First-principles data

Compound	Space group	Method	Result
SrAgScF6	P-31c	DFT-r2SCAN	number of electrons in occupied 4d states per Ag atom 10; mean energy of the filled silver 4d states measured from the valence band edge -0.59 eV; number of electrons in occupied 3d states per Sc atom 1.0; mean energy of the filled scandium 3d states measured from the valence band edge -4.32 eV; number of electrons in occupied 2p states per F atom 5.7; mean energy of the filled fluorine 2p states measured from the valence band edge -3.63 eV
Y4Zn2GaAl	R-3m	DFT-r2SCAN	number of electrons in occupied 4d states per Y atom 2.3; yttrium 4d band centre (filled states only, Fermi level at zero) -1.88 eV; number of electrons in occupied 3d states per Zn atom 9.9; zinc 3d band centre (filled states only, Fermi level at zero) -7.29 eV; number of electrons in occupied 4s states per Ga atom 1.2; gallium 4s band centre (filled states only, Fermi level at zero) -6.34 eV
Sr₃Pt₂Ge₄	C2/m, monoclinic	DFT-r2SCAN	number of electrons in occupied 5d states per Pt atom 9.2; platinum 5d band centre (filled states only, Fermi level at zero) -3.39 eV; number of electrons in occupied 4s states per Ge atom 1.5; germanium 4s band centre (filled states only, Fermi level at zero) -8.66 eV; number of electrons in occupied 4p states per Ge atom 3.2; germanium 4p band centre (filled states only, Fermi level at zero) -2.76 eV
Hf₆Co₅Rh	C2/m, monoclinic	DFT-r2SCAN	number of electrons in occupied 5d states per Hf atom 3.1; hafnium 5d band centre (filled states only, Fermi level at zero) -2.40 eV; number of electrons in occupied 3d states per Co atom 7.9; cobalt 3d band centre (filled states only, Fermi level at zero) -1.96 eV; number of electrons in occupied 4d states per Rh atom 8.3; rhodium 4d band centre (filled states only, Fermi level at zero) -3.14 eV
InGa₂Sn	P4/mmm, tetragonal	DFT-r2SCAN	number of electrons in occupied 4p states per Ga atom 1.7; gallium 4p band centre (filled states only, Fermi level at zero) -3.95 eV; number of electrons in occupied 5s states per Sn atom 1.5; tin 5s band centre (filled states only, Fermi level at zero) -6.48 eV; number of electrons in occupied 5p states per Sn atom 2.2; tin 5p band centre (filled states only, Fermi level at zero) -3.50 eV
WSb₃(PO₄)₆	R3, rhombohedral	r2SCAN+U	number of electrons in occupied 3p states per P atom 1.0; mean energy of the filled phosphorus 3p states measured from the valence band edge -7.13 eV; number of electrons in occupied 2p states per O atom 4.9; mean energy of the filled oxygen 2p states measured from the valence band edge -4.96 eV
NaBa2ReN4	P21/m	DFT-r2SCAN	number of electrons in occupied 5p states per Ba atom 6.0; mean energy of the filled barium 5p states measured from the valence band edge -11.60 eV; number of electrons in occupied 5d states per Re atom 4.5; mean energy of the filled rhenium 5d states measured from the valence band edge -3.69 eV; number of electrons in occupied 2p states per N atom 4.3; mean energy of the filled nitrogen 2p states measured from the valence band edge -1.75 eV
ZrCu2Ge2	I4/mmm	DFT-r2SCAN	number of electrons in occupied 4d states per Zr atom 3.2; zirconium 4d band centre (filled states only, Fermi level at zero) -2.68 eV; number of electrons in occupied 3d states per Cu atom 9.7; copper 3d band centre (filled states only, Fermi level at zero) -4.15 eV; number of electrons in occupied 4s states per Ge atom 1.4; germanium 4s band centre (filled states only, Fermi level at zero) -10.19 eV
C₃₂H₃₀N₂O₈	P1, triclinic	r2SCAN+rVV10	number of electrons in occupied 2p states per C atom 2.7; mean energy of the filled carbon 2p states measured from the valence band edge -5.07 eV; number of electrons in occupied 1s states per H atom 0.7; mean energy of the filled hydrogen 1s states measured from the valence band edge -5.65 eV; number of electrons in occupied 2p states per O atom 4.4; mean energy of the filled oxygen 2p states measured from the valence band edge -4.07 eV
Mg7Ga	I4/mmm	DFT-r2SCAN	number of electrons in occupied 4s states per Ga atom 1.7; gallium 4s band centre (filled states only, Fermi level at zero) -6.11 eV; number of electrons in occupied 4p states per Ga atom 3.7; gallium 4p band centre (filled states only, Fermi level at zero) -2.47 eV
AgMo₆Te₆	C2/m, monoclinic	r2SCAN+rVV10	number of electrons in occupied 4d states per Ag atom 9.9; silver 4d band centre (filled states only, Fermi level at zero) -4.31 eV; number of electrons in occupied 4d states per Mo atom 5.2; molybdenum 4d band centre (filled states only, Fermi level at zero) -2.45 eV; number of electrons in occupied 5s states per Te atom 1.8; tellurium 5s band centre (filled states only, Fermi level at zero) -11.28 eV
tetragonal YOF	P4/nmm, tetragonal	DFT-r2SCAN	number of electrons in occupied 4d states per Y atom 1.1; mean energy of the filled yttrium 4d states measured from the valence band edge -2.34 eV; number of electrons in occupied 2p states per O atom 4.9; mean energy of the filled oxygen 2p states measured from the valence band edge -1.34 eV; number of electrons in occupied 2p states per F atom 5.6; mean energy of the filled fluorine 2p states measured from the valence band edge -3.30 eV
Rb2ZnMnF6	Fm-3m	r2SCAN+U	number of electrons in occupied 4p states per Rb atom 6.0; mean energy of the filled rubidium 4p states measured from the valence band edge -9.40 eV; number of electrons in occupied 3d states per Zn atom 10; mean energy of the filled zinc 3d states measured from the valence band edge -4.75 eV; number of electrons in occupied 3d states per Mn atom 5.1; mean energy of the filled manganese 3d states measured from the valence band edge -1.96 eV
Sc4GeSiN	Cmcm	DFT-r2SCAN	number of electrons in occupied 3p states per Si atom 3.5; silicon 3p band centre (filled states only, Fermi level at zero) -2.44 eV; number of electrons in occupied 2p states per N atom 4.2; nitrogen 2p band centre (filled states only, Fermi level at zero) -4.68 eV
C₁₆H₁₂FNO₃	P1̄, triclinic	r2SCAN+rVV10	number of electrons in occupied 2p states per C atom 2.7; mean energy of the filled carbon 2p states measured from the valence band edge -5.13 eV; number of electrons in occupied 1s states per H atom 0.6; mean energy of the filled hydrogen 1s states measured from the valence band edge -6.11 eV; number of electrons in occupied 2p states per O atom 4.6; mean energy of the filled oxygen 2p states measured from the valence band edge -3.94 eV
La₂(SeO₃)₃	P1̄, triclinic	DFT-r2SCAN	number of electrons in occupied 2p states per O atom 4.8; mean energy of the filled oxygen 2p states measured from the valence band edge -2.33 eV